Calculated properties

r²SCAN run on Au7Pd (I4/mmm) finished: formation enthalpy = -0.05 eV per atom